Simulation summary

Task: estimate the r2SCAN+rVV10 result for the reaction CCTBA → CO* + C11H10Co2O5* (dissociative adsorption) on bare monoclinic HfO2(-111) (1.31 nm² cell) (remark: not checked against measurements; a more strongly bound state lies off this path).
Answer: adsorption energy prior to reaction, negative for binding -1.21 eV

Task: estimate the HSE06 result for Mn on C's site in 4H-SiC in P63mc (4H polytype, quasi-cubic (k) C site, charge +1, 2 unpaired electrons, Mn relaxed off the site, like an interstitial beside a vacancy) (remark: from a small supercell, whose images affect the defect strongly).
Answer: length of each of the 3 shortest Mn–Si contacts, counting neighbors of Mn and of its unrelaxed position 2.14 Å, Mn–Si bond-stretching force constant k (3 closest Si among the neighbours of Mn and of its original site) 14.5 eV/Å², shortest Mn–C distance among the neighbors of Mn and of its initial site 2.25 Å, Mn–C bond-stretching force constant (closest C atom among the neighbours of Mn and of its original site) 3.6 eV/Å², manganese–carbon separation (2nd–3rd closest C atoms neighbouring Mn or its initial position) 2.31 Å and Mn–C stretching force constant for the 2nd to 3rd nearest C atoms among the neighbors of Mn and of its initial site 2.2 eV/Å²

Task: estimate the r2SCAN result for the S-Ga pair (SSi–GaSi) in diamond cubic silicon in Fd-3m (net magnetization 0 μB (q = +1), 1 μB (q = 0)).
Answer: total mass-weighted distortion ΔQ (+1/0) 0.79 amu^½ Å and max. atomic displacement, +1/0 0.06 Å

Task: estimate the r2SCAN+rVV10 result for AlEt3 adsorbed on fluorinated rutile TiO2(110), with 5.2 terminal F and 5.2 bridging F per nm² (adsorbed without dissociation, 0.87/nm²) (remark: the gap nearly closes, so it's sensitive to the cell and method; the surface is metastable, as it has a lower form; at best metastable, as a reacted form is lower in r2SCAN+rVV10).
Answer: net charge of the adsorbed species by Bader partitioning 0.49 e, adsorption-induced change in vacuum level, ΔE_vac -1.35 eV and absolute Hirshfeld spin moment of the adsorbate 0.46 μB

Q: What does r2SCAN-D4//ωB97X-D3(BJ) give for the gas-phase abstraction Al(CH3CH(CH3)O)(CH3)2 + H → Al(CH3CH(CH2)O)(CH3)2 + H2 (remark: the same calculation in ωB97M-V missed its lab check on activation energies)?
A: The activation enthalpy at 298 K relative to the separated reactants on the doublet surface is 2.6 kJ/mol.

Task: estimate the r2SCAN result for interstitial H in a non-crystalline In-Al-Zn mixed oxide (In:Al:Zn = 3:1:2 by moles of metal) (sample average, EF set to the CBM, μ = ½E(H2)) (remark: a learned potential made the glass; the activation energy is too high, to judge by measurements on In-Ga-Zn oxides).
Answer: formation plus migration energy for long-range diffusion, from the lowest-energy site, charge state +1 0.08 eV

Task: estimate the r2SCAN+rVV10 result for initially bare Rh(100), after adsorbing 0.9 H per nm² (1.15 nm² cell) (remark: its electronic state is in doubt).
Answer: mean net atomic charge (Bader) of added H with 2 Rh neighbors -0.18 e and r(H-Rh), average bond length for added H atoms bonded to 2 Rh 1.752 Å

Q: What does r2SCAN+rVV10 give for the band of the bend of NH bonded to Mo and N (mixed with the rock of NH2 bonded to N; the higher in wavenumber of 2 such; one mode per cell) at the reacting site after the step O-MoCl4* + N2H4 → O-MoCl3(NHNH2)* + HCl (earlier: MoCl5 binds at O-H and loses Cl as HCl) on low-cristobalite SiO2(101) (single-silanol coverage: 4.9 nm⁻²) (A_cell = 1.6 nm²) (remark: such values missed their lab check in r2SCAN+rVV10; the product may have lower forms)?
A: The harmonic wavenumber is 1488 cm-1.

Task: estimate the r2SCAN+rVV10 result for initially clean GaAs(110) after adsorption of 13.3 H atoms per nm² (A = 1.35 nm² per surface cell) (remark: a rebuilt layer, which a real surface needn't reach).
Answer: average Bader charge, before surface modification, on surface Ga atoms that receive 1 added H 0.69 e, mean Bader charge of surface Ga bonded to 1 added H, after modification 0.88 e, dbb(Ga–As), mean over intact back bonds, before modification, surface Ga bonded to 1 added H 2.425 Å and mean Ga–As back-bond length after modification, intact back bonds of surface Ga bonded to 1 added H 2.450 Å

Task: estimate the B3LYP-D4/C-PCM result for Ge-Si bond oxidation by H2O2 + HCl in water (SiGe, cluster model Ge(OH)3-SiH3) (stepwise oxidation by 1 molar preassociated etchant with 3 added explicit waters) (remark: this method missed its lab check; ωB97M-V's barriers for Ge and SiGe are far above those from measured etch rates).
Answer: ΔG at 25 °C from the lower to the upper of the two points defining the ωB97M-V barrier 74.6 kJ/mol

Q: What does rev-vdW-DF2//r2SCAN+rVV10 give for the ligand transfer F* + AlCl(CH3)2 → Cl* + AlF(CH3)2, which hands Cl to a top Ga atom (originally bonded to 5 F; already with 1 Cl in place of as many F) on 5-coordinated surface site of GaF3 (01-12) (A = 2.01 nm² per surface cell) (remark: not checked against measurements; other bonds change too; the ligand ends on another atom)?
A: The overall reaction energy, separated reactants to separated products is -0.64 eV.

Task: estimate the r2SCAN result for an O atom (neighbours Ga at 1.84 Å (which has 4 O), Ga at 1.89 Å (4 O), Zn at 2.01 Å (4 O); H at 2.19 Å; 2.19 Å from the defect) at interstitial H (charge -1; as H on metal; nearest metals In at 1.7 Å, Ga at 1.8 Å, Ga at 2.5 Å, Zn at 3.1 Å and Ga at 3.4 Å) in amorphous In-Ga-Zn-O (In:Ga:Zn = 1:2:1) (remark: such values missed their lab check; a learned potential made the glass; usually not the lowest form at this charge; includes a lasting rearrangement of the glass).
Answer: ¹⁷O quadrupolar coupling constant C_Q -4.78 MHz and quadrupolar asymmetry parameter ηQ 0.61

Q: What does rev-vdW-DF2 give for CO adsorbed on the clean TiC(100) surface (adsorbed without dissociation, 0.82/nm²)?
A: The shortest bond from adsorbate C to surface C is 1.32 Å.

Q: What does r2SCAN+rVV10//rev-vdW-DF2 give for the reaction MoF5* + Zn* → MoF4* + ZnF* on Mo(110) precovered with 14.3 Zn per nm² (lateral cell area: 1.12 nm²) (remark: the same calculation in rev-vdW-DF2 missed its lab check on clean surfaces' barriers; the saddle has no imaginary mode on a rigid slab; the barrier may be too low, as DFT didn't follow the whole path; a lower minimum lies just before the saddle; DFT didn't follow the whole path; the top lies below the separated reactants or products)?
A: The activation energy Ea (reference: reactants adsorbed separately) is -0.06 eV.

Task: estimate the PBEsol on HSE06 geometries result for the Ga-C pair (GaAl–CAl) in alpha-aluminum oxide (charge 0, spin 1/2, about C1 symmetry, nucleus: Ga with 6 O at 1.79 to 2.23 Å, part of the defect, 3.18 Å from the atom with the most spin) (remark: this charge is never the stable one).
Answer: ∫(ρ↑ − ρ↓) dV over the atom's Voronoi cell 0.013 electrons

Task: estimate the LAK on r2SCAN geometries result for an O atom (bonded to 2 In and 1 Zn at 2.03 to 2.13 Å) in amorphous oxide of In and Zn in the atomic ratio 1:2 (defect-free quenched configuration #6) (remark: such values missed their lab check; a learned potential made the glass).
Answer: ¹⁷O quadrupolar coupling constant C_Q -3.67 MHz

Q: What does r2SCAN give for an O atom (bonded to 2 In and 2 Ga; 2.51 Å from the defect) at an O vacancy holding one H (charge -1; as H on metal; the missing O was bonded to 2 In and 2 Ga; nearest metals Ga at 1.7 Å, Ga at 1.9 Å, In at 2.9 Å, In at 3.4 Å and In at 3.4 Å) in amorphous In-Ga-Zn oxide (In:Ga:Zn = 3:2:1) (remark: such values missed their lab check; a learned potential made the glass; it may ionize in a larger cell; metals trap two of the electrons, and in HSE06 such forms are almost never as stable as charge +1; includes a lasting rearrangement of the glass)?
A: The ¹⁷O quadrupolar coupling constant C_Q is 3.32 MHz and the quadrupolar asymmetry parameter ηQ is 0.48.

Task: estimate the ωB97M-V/SMD//B3LYP-D4 result for aqueous Ge–N bond cleavage by H2O in GeF3-NHGe(OH)3 (oxidized Ge nitride surface cluster) (3 additional explicit water molecules, pure water, associative mechanism) (remark: this method missed its lab check).
Answer: reactant complex (RC) electronic energy relative to infinitely separated reactants -44.7 kJ/mol, electronic energy of INT1 (adduct) relative to the isolated reactants -82.9 kJ/mol, second-step (H transfer) transition-state electronic energy relative to the reactants at infinite separation -79.1 kJ/mol, electronic energy of the second intermediate (adduct) relative to the isolated reactants -93.1 kJ/mol, E_elec(TS3, H transfer) − ΣE_elec(isolated reactants) -82.0 kJ/mol and electronic energy of the third intermediate (an adduct) with respect to the isolated reactants -108.7 kJ/mol

Q: What does LC-ωPBE-D3(BJ)/SMD//B3LYP-D4 give for the aqueous cleavage of the Si-O bond of Si(OH)3-OPO(OH)2 (a cluster model of phosphosilicate glass) by F⁻ with NH4⁺ (1 M pre-complexed etchant, +3 explicit H2O, associative route) (remark: this method missed its lab check; the change with temperature is unreliable)?
A: The log10 of the Eyring rate constant per bond (s⁻¹) at 80 °C and 1 M preassociated etchant is 7.4.

Task: estimate the r2SCAN+rVV10//rev-vdW-DF2 result for the reaction HfH(cyclo[CCHCHCHCH])(NH)* → Hf(cyclo[CCHCHCHCH])(NH)* + H* on Hf/N-terminated HfN(100) (remark: the same calculation in rev-vdW-DF2 missed its lab check).
Answer: reaction barrier measured from the adsorbed reactant 1.23 eV

Q: What does r2SCAN+rVV10 give for one Ne atom on free-standing graphene with a trivacancy (remark: r2SCAN+rVV10 missed its lab check on the few such cases measured; assumes that the spin changes freely)?
A: The energy difference between the permeation transition state and the physisorbed state is 2.71 eV.

Q: What does rev-vdW-DF2 give for solid Sn(C12H20P)2 (C12H20P has SMILES CC(C)(C)c1ccc(C(C)(C)C)[p-]1) (disordered molecular crystal modeled as ordered, space group P21/c, 8 formula units in the primitive cell)?
A: The average Sn-P bond distance is 2.852 Å, the closest approach of carbon and hydrogen atoms in different molecules is 2.57 Å, the closest approach of hydrogen atoms in different molecules is 2.02 Å and the closest approach of phosphorus and hydrogen atoms in different molecules is 2.99 Å.

Q: What does optB88-vdW//rev-vdW-DF2 give for the reaction Al(dmap)I* → Al(dmap)* + I* on Al-terminated Ni2Al3(10-11) (dmap: 1-dimethylamino-2-propoxide) (remark: this method puts whole depositions too far uphill)?
A: The ΔE of reaction with adsorbates at infinite separation is -0.03 eV.

Q: What does rev-vdW-DF2 give for SiH2Cl2 on Co/Si-terminated CoSi(100) with 3.2 Me-amd nm⁻² preadsorbed (1.56 nm² cell, Me-amd: N,N'-dimethylacetamidinate) (remark: it may split as it lands; the layer has a lower arrangement that the search missed)?
A: The net charge of the adsorbed species by Bader analysis is -0.02 e, the ΔWF on adsorption is 0.25 eV and the ω_max of the adsorbate (harmonic) is 2225 cm-1.

Q: What does optB88-vdW//rev-vdW-DF2 give for the reaction HCN* → CH* + N* on Al/Cu-terminated θ-CuAl2(101) (remark: the same calculation in rev-vdW-DF2 missed its lab check; the surface itself rearranges)?
A: The reaction barrier measured from the adsorbed reactant is 0.87 eV and the energy of the activated complex relative to the reactant in the gas phase is -0.64 eV.

Q: What does harmonic transition-state theory on RPBE//rev-vdW-DF2 give for the elementary step TiCl4* → TiCl3* + Cl* on the Al termination of Al3Ti(110) at 17.1 nm⁻² H precoverage (lateral cell area: 1.4 nm²) (remark: an adsorbed state may be short-lived; the search may have missed a lower arrangement of the layer; may be too fast, as any rise to the separated fragments isn't counted)?
A: The log10(k1/s⁻¹), forward step, T = 200 °C is 9.4, the log10(k1/s⁻¹), forward step, T = 300 °C is 9.9 and the log10(k1/s⁻¹), forward step, T = 400 °C is 10.2.

Task: estimate the HSE06 result for an Al dangling bond backed by three N, with the Al replaced by Ge, near the Si3N4/polar Al0.25Ga0.75N interfaces (0.7 Å inside Al0.25Ga0.75N from interface 1, where its (0001) metal face meets Si3N4) (remark: one site in one model; this method missed its lab check).
Answer: defect transition level (+1/0) above EV of Al0.25Ga0.75N 1.62 eV

Task: estimate the HSE06-D3//r2SCAN+rVV10 result for F2 adsorbed on fluorinated rutile SnO2(110), with 4.7 terminal F and 4.7 bridging F per nm² (coverage 0.78 per nm², intact) (remark: not checked against measurements; depends on the slab's thickness).
Answer: electronic adsorption energy ΔE_ads, exothermic negative -0.09 eV

Task: estimate the LDA result for lanthanum-doped ZrO2, monoclinic P21/c polymorph, 6.25% cation-site substitution, 1.56% of O sites vacant as compensation (in-plane lattice fixed to the polar phase's (111) plane at +1% biaxial strain, most stable orientation of this phase, one Zr30La2O63 special quasirandom structure) (remark: not checked against measurements).
Answer: energy difference from the polar Pca2_1 film, E − E_film(Pca2_1) 28.2 meV per formula unit

Task: estimate the B2GP-PLYP-D3(BJ)//ωB97X-D3(BJ) result for the gas-phase dissociative ionization e⁻ + SbH2(SMe) → SbH2 + SMe⁺ (rearranged) + 2 e⁻ (remark: not checked against measurements).
Answer: Eth (thermochemical, 0 K) 10.25 eV

Q: What does PBEsol give for a single Al adatom at a B step (with a triangular microfacet) of Pt(111) (remark: the same calculation in r2SCAN+rVV10 missed its lab check on barriers)?
A: The activation energy for adatom hopping on the upper terrace is 0.259 eV, the step-edge diffusion barrier (hopping along the step's foot) is 0.266 eV, the activation energy for hopping down over the step edge, starting at the upper edge is 0.394 eV, the EES (hopping), descent saddle relative to terrace saddle is 0.191 eV, the interlayer diffusion barrier by the exchange (push-out) mechanism, from the upper step edge is 0.380 eV and the Ehrlich–Schwoebel barrier for exchange (step-descent saddle energy minus terrace saddle energy) is 0.177 eV.

Task: estimate the B3LYP-D4/C-PCM result for the second transition state in the aqueous cleavage of the Si-N bond of SiCl(OH)2-NHSiH3 (a cluster model of nitride with leftover Cl) by HF with HCl (3 further explicit waters, etchant at 1 mol/L, its parts already together, associative path; at this point: Si-N breaks).
Answer: Si–N distance to the leaving group 2.569 Å and abs(ν_imag) 43 cm-1